PBEsol+D3(BJ) gives ordered Mg0.75Hg0.25S (space group P-43m) (external pressure of 1 GPa) a volume of 23 Å³ per atom.
hybrid DFT (HSE06) gives As3Ba3In2P (space group C2) (external pressure of 3 GPa) a volume of 30 Å³ per atom.